* B2 uranium monoantimonide: LDA net magnetization 1.26 μ_B/atom
* VO (vanadium(II) oxide) in P4/nmm, (001) facet, 8.9 Å thick film: PBEsol+U net magnetization 1.00 μ_B/atom
* NiCo2Fe2 (100) in I4mm, 3.7 Å thick film: HSEsol (remark: doubtful: the run may have ended in a false, metastable or unconverged electronic or spin state) net magnetization 2.20 μ_B/atom
* GaNiRhMn (110) in F-43m, 6.2 Å thick film: r2SCAN+rVV10 net magnetization 1.19 μ_B/atom